Calculated properties

Task: estimate the PET-MAD-S 1.6 (machine-learned potential) result for Cs₂I₄InNa (No. 10).
Answer: energy of formation -1.47 eV/atom

Q: What does DFT-LDA give for AsGaSSe₃ (No. 1) (remark: doubtful: it relaxed to a cell whose proportions differ from the given one's by over 8%)?
A: The energy of formation is -0.20 eV/atom.

Q: What does r2SCAN meta-GGA give for BaFe₂O₆Sr (No. 225)?
A: The energy of formation is -2.25 eV/atom.

Task: estimate the HSE06 hybrid DFT result for HfTi2AlB (P4/mmm).
Answer: energy of formation -0.44 eV/atom